First-principles data

Compound & Symmetry & Case & Theory & Calculated band gap [eV] \\
\hline
(001)-oriented Ni$_2$Co surface & I4$_1$/amd, no. 141 & d$_{slab}$ = 10.3 Å & r²SCAN & 0.00 \\
CuTi$_6$TeSe & P-6, no. 174 & - & DFT-LDA & 0.00 \\
Ag$_2$CaSrO$_4$ & P-1, no. 2 & - & rSCAN & 0.45 \\
Ge$_2$Si & P2$_1$, no. 4 & - & GLLB-SC & 1.18 \\